Computed values

With ωB97M-V//ωB97X-D3(BJ), we obtain for the gas-phase dissociation SiF3(hfac)⁻ → SiF2(hfac)⁻ + F (hfac: hexafluoroacetylacetonato) (remark: not checked against measurements) a dissociation energy at 0 K of 5.03 eV.
With ωB97M-V//ωB97X-D3(BJ), we obtain for the gas-phase dissociation Ru(OMe)3⁺ → Ru(OMe)2⁺ + OCH3 (remark: not checked against measurements; a ground state's spin is unsure) a dissociation energy at 0 K of 2.70 eV.
With ωB97M-V//ωB97X-D3(BJ), we obtain for the gas-phase dissociation GeMe2(iPr)⁻ → GeMe2⁻ + iPr (remark: not checked against measurements) a dissociation energy at 0 K of 2.56 eV.
With ωB97M-V//ωB97X-D3(BJ), we obtain for the gas-phase dissociation Zn(NHtBu)⁺ → Zn + NHtBu⁺ (rearranged) (remark: not checked against measurements; the ion is at best metastable) a dissociation energy at 0 K of -1.75 eV.